DFT results

- (111) SrZrO₃/BaZrO₃ perovskite SL, alternating layers 3 and 1 cation planes thick, no external stress, P21 structure, pseudocubic setting with a ≤ b ≤ c: DFT (PBEsol) (remark: the same calculation in PBEsol on the r2SCAN+rVV10 structure missed its lab check) optical dielectric constant along the a axis 4.73, optical dielectric constant along the b axis 4.75, ε∞ (E ∥ c) 4.75
- rock-salt-structured SrO with Sr-site Ba substitution (1 in 16 f.u.), Im3̄m symmetry, stress-free, pseudocubic axes sorted a ≤ b ≤ c: DFT (PBEsol) (remark: the same calculation in PBEsol on the r2SCAN+rVV10 structure missed its lab check) optical dielectric constant along the a axis 3.90, optical dielectric constant along the b axis 3.90, ε∞ (E ∥ c) 3.90